Computed values

Q: What does DFT (PBEsol) give for BeCd3Te3Se (#160) (remark: doubtful)?
A: The mean electronic relative permittivity is 8.446 and the long-wavelength refractive index (mean over directions) is 2.906.

Q: What does DFT (r2SCAN) give for SrCaZrPbO6 (#146)?
A: The mean electronic relative permittivity is 4.544, the long-wavelength refractive index (mean over directions) is 2.132 and the birefringence (extraordinary less ordinary index) is -0.042.

Q: What does DFT (r2SCAN) give for CaIn2As2O7 (#155)?
A: The mean electronic relative permittivity is 3.260 and the long-wavelength refractive index (mean over directions) is 1.806.

Task: estimate the DFT (PBEsol) result for HfZrMo2O10 (#2) (remark: doubtful: it relaxed to a cell whose proportions differ from the given one's by over 8%).
Answer: mean electronic relative permittivity 3.903 and long-wavelength refractive index (mean over directions) 1.976